Q: What does r2SCAN meta-GGA give for GaAs (P6_3/mmc, #194) (fixed AlAs cell)?
A: The mean distance to the nearest neighbour is 2.625 Å and the mean distance from the Ga site to its 6 nearest neighbours is 2.625 Å.

Q: What does DFT (PBEsol) give for Ir2Cu (P2/m, #10) (fixed Co2Cu cell)?
A: The mean distance to the nearest neighbour is 2.415 Å and the mean distance from the Ir site to its 12 nearest neighbours is 2.478 Å.